HSE06 run on zinc-blende GaP, oxygen-on-phosphorus substitution, in the q = +1 charge state finished: distance between O and its 3 nearest Ga neighbours = 2.02 Å, radial force constant k_r between O and each of its 3 nearest Ga neighbours = 3.5 eV/Å², O–Ga distance (4th nearest Ga atom) = 3.23 Å, bond-stretching force constant k between O and its 4th closest Ga atom = -1.0 eV/Å²
r2SCAN run on zinc-blende GaAs, oxygen-on-arsenic substitution, q = -1, O displaced from the lattice site after relaxation finished: O–Ga distance for the 2 nearest Ga atoms among the neighbors of O and of its initial site = 1.94 Å, O–Ga distance for the 3rd nearest Ga atom among the neighbors of O and of its initial site = 2.03 Å, O–Ga distance (4th nearest Ga among the neighbors of O and of its original site) = 3.14 Å
r2SCAN run on corundum-type Ga₂O₃ finished: distance between O and its 2 nearest Ga neighbours = 1.93 Å, radial force constant k_r between O and each of its 2 nearest Ga neighbours = 6.8 eV/Å², O–Ga distance (3rd to 4th nearest Ga atoms) = 2.07 Å, O–Ga stretching force constant for the 3rd to 4th nearest Ga atoms = 1.5 eV/Å²